DFT results

HSE06 + SOC predicts that electrons in K2Pb2O3 in I213 has a highest power factor over relaxation time (300 K) of 3.1 ×10¹⁰ W/(m K² s), a highest power factor over relaxation time (600 K) of 11 ×10¹⁰ W/(m K² s) and a highest power factor over relaxation time (900 K) of 21 ×10¹⁰ W/(m K² s).